According to r2SCAN+U, NaVF$_{3}$ (Cc) has a theoretical least direct gap of 2.40 eV.
According to PBE, LaGdCu$_{7}$ (Cmc2$_{1}$) has a net moment of 0.00 μB/atom.
According to PBEsol+DMFT at 600 K with a fixed double counting, FeNiAs$_{2}$ (P2$_{1}$/m) (double counting: fixed, kelvin: 600) has a magnetic ions' share of the states at the poorer edge of the gap by DMFT, taken as 0 if there is no gap or a wide band sets it of 0.0 %.
At the r2SCAN level, MnHfO$_{3}$ (R3c) shows an energy of formation of -3.01 eV/atom.
At the r2SCAN+rVV10 level, KC$_{8}$Br (P2$_{1}$/m) shows an energy of formation of -0.37 eV/atom.
At the r2SCAN+rVV10 level, tetragonal titanium beryllide shows an energy of formation of -0.16 eV/atom.
At the r2SCAN level, LaFe$_{2}$P$_{2}$ (I4/mmm) (spin-unpolarized) shows an energy of formation of -0.87 eV/atom.
According to r2SCAN+rVV10, K$_{3}$Au$_{4}$Te$_{8}$ (P4/m) has an energy of formation of -0.41 eV/atom.
According to r2SCAN, Lu$_{4}$Bi$_{3}$ (I$\bar{4}$3d) has an energy of formation of -0.69 eV/atom.
At the r2SCAN+U fit to orders, Monte Carlo level, t-lithium iron(III) oxide (Pna2$_{1}$) (transition: Néel) shows a Néel temperature by the fit to orders of 642 K. Experiment gives LiFeO2 (β (Q_II), tetragonal) a Néel temperature of 42 K.
According to r2SCAN, RhPtGa2 (P21) has a volume of 14.5 Å³/atom.
At the r2SCAN level, AcCrS$_{3}$ (Pnma) shows a mean voltage with Li down to 0.05 V of 1.15 V, a capacity for Li down to 0.05 V of 286 mAh/g and a change of volume with Li down to 0.05 V of 53 %.
At the HSE06 level, holmium hydroxide (Ho(OH)$_{3}$) (Imm2) (remark: 4f levels left out) shows a theoretical band gap of 6.26 eV.
According to r2SCAN, RbKSiF$_{6}$ (F$\bar{4}$3m) has an electronic permittivity by r2SCAN of 1.87.
According to r2SCAN, Cs$_{2}$AgAlF$_{6}$ (Fm$\bar{3}$m) has an energy of formation of -3.06 eV/atom.
According to HSE06, gallium antimonate (GaSbO$_{4}$) (I4$_{1}$md) has a theoretical least direct gap of 2.84 eV.
At the PBE level, Pd$_{3}$Cu (Pm$\bar{3}$m) shows a density of 10.92 g/cm³, a cohesive energy of 3.73 eV/atom and a states at Fermi level of 1.17 per eV per atom.
At the r2SCAN level, CaEu$_{4}$N$_{3}$ (R3m) (remark: the magnetic order is undecided) shows a largest atomic moment of 6.60 μB, a magnetisation of 0.00 T, a size of the spin polarisation at Fermi level of 0.0 % and a lead of parallel spins over the best other order of -1 meV per magnetic atom.
According to r2SCAN+U, vanadium oxydibromide (VOBr$_{2}$) (Ama2) has an energy of formation of -1.48 eV/atom.
According to r2SCAN, Sr3NiCmO6 (R-3c) has a density of 7.07 g/cm³, a cohesive energy of 5.49 eV/atom and a states at Fermi level of 0.498 per eV per atom.
At the r2SCAN+rVV10 level, KAuSb (P6$_{3}$/mmc) shows a largest atomic moment of 0.08 μB, a magnetisation of 0.03 T, a size of the spin polarisation at Fermi level of 32 % and a lead of parallel spins over the best other order of 12 meV per magnetic atom.
At the r2SCAN level, Zr$_{2}$MnFe$_{3}$ (R$\bar{3}$m) shows a density of 7.41 g/cm³, an energy above competing phases of 5 meV/atom, a cohesive energy of 4.95 eV/atom and a states at Fermi level of 0.34 per eV per atom.
At the HSE06 level, Mg$_{3}$SiS$_{4}$Br$_{2}$ (I4$_{1}$/amd) shows a theoretical least direct gap of 3.04 eV.
According to DFT (HSE06), MnFeF$_{6}$ (P$\bar{1}$) (start: HSE06) has a band gap of the HSE06 run from which G0W0 starts of 2.76 eV.